{"compound": "m-ZrO2(-111) fluorinated to 18.0 F per nm²", "system": "reaction Zr(hfac)2* + F* + Hhfac(g) → Zr(hfac)3* + HF(g) at a top Zr atom (originally bonded to already come out onto the surface, 6.4 Å from its site, and has 6 F), 1.33 nm² cell of a rebuilt version of the surface", "method": "ωB97M-V//r2SCAN+rVV10", "remark": "not checked against measurements; crowded by its periodic images; the surface has many rebuilt forms, and lower ones may exist; the surface is metastable, as it has a lower form", "reaction energy of the ligand's uptake [eV]": -0.13}